one W adatom on 0.25 ML I/Cu(111) / r2SCAN+rVV10 (remark: functionals disagree on its spin; the added element's arrangement is assumed) / distance to the nearest Cu atom (at the easiest hop's saddle) 2.32 Å / height above the clean surface's outermost atom (at the easiest hop's saddle) -0.25 Å / Bader charge (at the easiest hop's saddle) 0.89 e / magnitude of its Hirshfeld spin moment (at the easiest hop's saddle) 1.88 μB